Calculations on an O atom (bonded to 1 Ga and 2 Zn; 2.87 Å from the defect) at an O vacancy holding one H (charge -1; as H on metal; the missing O was bonded to 3 In and 1 Zn; nearest metals Zn at 1.9 Å, In at 2.2 Å, In at 2.2 Å, In at 2.8 Å and Zn at 3.5 Å) in amorphous In-Ga-Zn-O (In:Ga:Zn = 2:1:1) with HSE06 on r²SCAN geometries (remark: such values missed their lab check; a learned potential made the glass; it may ionize in a larger cell; metals trap two of the electrons, and in HSE06 such forms are almost never as stable as charge +1) yield a C_Q(¹⁷O) of -5.18 MHz.

With HSE06 on r²SCAN geometries, we obtain for an O atom (bonded to 2 Ga and 1 Zn; 2.61 Å from the defect) at interstitial H (charge +1; as a hydroxyl; nearest metals Ga at 2.3 Å, Zn at 2.4 Å, Ga at 2.5 Å, Ga at 2.9 Å and In at 3.3 Å) in amorphous In-Ga-Zn-O (In:Ga:Zn = 2:1:2) (remark: such values missed their lab check; a learned potential made the glass; includes a lasting rearrangement of the glass) a C_Q(¹⁷O) of 5.33 MHz.

Calculations on an O atom (bonded to 2 Ga and 2 Zn; 3.13 Å from the defect) at interstitial H (charge +1; as a hydroxyl; nearest metals In at 2.5 Å, Ga at 2.5 Å, Zn at 2.5 Å, In at 2.5 Å and In at 3.0 Å) in InGaZnO4 in the amorphous phase with LAK on r²SCAN geometries (remark: such values missed their lab check; a learned potential made the glass) yield a C_Q(¹⁷O) of 1.96 MHz.

With LAK on r²SCAN geometries, we obtain for an O atom (bonded to 3 In; 3.53 Å from the defect) at interstitial H (charge +1; as a hydroxyl; nearest metals Ga at 2.4 Å, Zn at 2.6 Å, In at 2.7 Å, Ga at 2.8 Å and In at 2.9 Å) in amorphous In-Ga-Zn-O (In:Ga:Zn = 2:2:1) (remark: such values missed their lab check; a learned potential made the glass) a C_Q(¹⁷O) of 4.07 MHz.